r2SCAN molecular dynamics run on (110)-oriented copper with 1.4 × 10¹⁴ bromine atoms/cm² added to its bare surface, recoil ejection of Br from the surface, outermost Br atom with 2 Br-Cu bonds to the surface, 3.864 eV recoil along the outward surface normal, 0.72 nm² cell, 0 K, single trajectory finished: kinetic energy of the Br along the normal (at 17.26 fs) = 3.27 eV, kinetic energy of the Br along the normal (at 37.84 fs) = 2.33 eV, kinetic energy of the Br along the normal (at 62.62 fs) = 1.55 eV, kinetic energy of the Br along the normal (at 87.49 fs) = 1.12 eV, kinetic energy of the Br along the normal (at 122.26 fs) = 0.85 eV
rev-vdW-DF2 run on Ta(CH₃O)₂(NH₂)* + H* → Ta(CH₃O)(NH₂)* + CH₃OH* on the N-terminated ε-TaN(101̄1) surface (remark: this method puts whole depositions too far uphill) finished: reaction energy (each species adsorbed separately) = 1.43 eV
RPBE on r2SCAN geometries run on RhSi [No. 62], Sb interstitial (remark: not checked against measurements; it pushes an atom of Si off its site) finished: solution energy (against bulk Sb) = 3.46 eV
r²SCAN run on InP, In-site Au, lowest-energy structure taken separately for each charge (remark: the spin is unsure) finished: lowest principal value of the elastic dipole (positive if it expands the crystal) (charge 0) = -5.9 eV, middle principal value of the elastic dipole (positive if it expands the crystal) (charge 0) = -5.2 eV, highest principal value of the elastic dipole (positive if it expands the crystal) (charge 0) = 0.3 eV
PBEsol ΔSCF on r2SCAN+rVV10 geometries run on clean monoclinic HfO₂(001) surface, C atom (bonded to 3 H and Ga; one of 2 alike) of intact adsorbed GaMe3, surface coverage 0.95 nm⁻² (remark: its lab check passed, but had no case like this; the surface is metastable, as it has a lower form) finished: core-level C 1s binding energy (from the vacuum level of the adsorbate-free surface, calibrated to one measured line) = 289.13 eV
G0W0@ωB97X-D3(BJ)//ωB97X-D3(BJ) run on gaseous MoO2(OEt), name: ethoxodioxomolybdenum (remark: not checked against measurements) finished: binding energy of occupied level 7 (counted from the highest, with levels of like energy grouped) = 13.4 eV, binding energy of occupied level 8 (counted from the highest, with levels of like energy grouped) = 14.1 eV, binding energy of occupied level 9 (counted from the highest, with levels of like energy grouped) = 14.1 eV, binding energy of occupied level 10 (counted from the highest, with levels of like energy grouped) = 14.2 eV, binding energy of occupied level 11 (counted from the highest, with levels of like energy grouped) = 15.7 eV, binding energy of occupied level 12 (counted from the highest, with levels of like energy grouped) = 16.9 eV
optB88-vdW//rev-vdW-DF2 run on adsorbed H atom on the Si-terminated (101̄2) surface of TaSi₂ carrying 7.9 preadsorbed Si per nm², 1.53 nm² surface supercell (remark: the same calculation in rev-vdW-DF2 missed its lab check on clean surfaces) finished: formation energy (against H2(g)) = -0.06 eV, change in adsorption energy from the clean surface (positive if weaker) = 0.27 eV
r²SCAN run on In-Ga-Zn oxide (amorphous, 3:2:1 metal atomic ratio), O atom (bonded to 2 In and 2 Ga; 2.82 Å from the defect) at an O vacancy holding two H (charge 0; as two H on metals; the missing O was bonded to 2 In, 1 Ga and 1 Zn; nearest metals Zn at 1.7 Å, Ga at 2.0 Å, In at 2.8 Å, In at 2.8 Å and In at 3.2 Å) (remark: not checked against measurements; a learned potential made the glass; includes a lasting rearrangement of the glass; with the core hole its sign may differ) finished: initial-state O 1s binding-energy shift (relative to its element's mean in the defect-free film) = -0.32 eV, initial-state O 1s binding-energy shift (relative to the same atom without the defect) = -0.20 eV